Computed values

compound; symmetry; system; functional; average outward displacement of the defect's nearest neighbors [Å]; maximum change in position of a host atom [Å]
monoclinic GeSi₂N₄; Cc; neutral V_Ge, 28-site supercell; DFT (PBEsol); 0.017; 0.104
orthorhombic MgZnSiO₄; Imma; neutral V_O (next to 1 Mg, 1 Si and 2 Zn), 28-site supercell; DFT (r2SCAN); -0.129; 0.273
trigonal BaSb₂O₆; P3̄1m; neutral V_O, 27-site supercell; DFT (PBEsol); -0.055; 0.205
rhombohedral Mg₂SnGeO₆; R3; neutral Sn_Mg (site 2 of 2), 40-site supercell; DFT (PBEsol); 0.162; 0.246
orthorhombic ordered Mg₀.₁₂₅Zn₀.₈₇₅O; Amm2; neutral Mg_Zn (site 3 of 4), 32-site supercell; DFT (r2SCAN); -0.010; 0.017
orthorhombic TaMo₂ReS₈; Pmm2; neutral Ta_Mo (site 2 of 2), 24-site supercell; r2SCAN+D3(BJ); 0.022; 0.029
4H-SiC; -; neutral V_C (site 1 of 2), 32-site supercell; DFT (PBE); 0.034; 0.059
InGaAs2; Pm; neutral Ga vacancy (site 4 of 4), 32-atom cell; DFT (PBEsol); -0.307; 0.538
orthorhombic BaSrRu₂O₆; Imm2; neutral V_O (site 1 of 3), 30-site supercell; DFT (PBE); -0.023; 0.390
gamma-InSe; R3m; neutral Se vacancy (site 2 of 2), 28-atom cell; r2SCAN+D3(BJ); -0.316; 0.362
GaSc2N3; P3m1; neutral Sc vacancy (site 3 of 4), 36-atom cell; DFT (PBE); 0.097; 0.192
GeC; R3m; neutral Ge vacancy (site 4 of 5), 30-atom cell; DFT (PBEsol); 0.173; 0.182